Computed values

WTi3O8 (space group P2/m), at 7.5 GPa
functional: LDA (VWN)
density of states within about 0.4 eV of the Fermi level: 0.380 states/eV per atom

TiW2NbO8 (space group Pmmm), constrained to the TiV2NbO8 lattice
functional: PBE
density of states within about 0.4 eV of the Fermi level: 0.560 states/eV per atom
spin polarisation near the Fermi level: 0.98 %

Mo4AlSe8 (space group F-43m), started as F-43m
functional: PBE
remark: doubtful
density of states within about 0.4 eV of the Fermi level: 0.376 states/eV per atom
spin polarisation near the Fermi level: -26.38 %

Au3PdCu4Sn4 (space group Amm2), ε_[100] = -2.25%, uniaxial
functional: rSCAN
density of states within about 0.4 eV of the Fermi level: 0.285 states/eV per atom
uniaxial stress, positive in tension: -3.259 GPa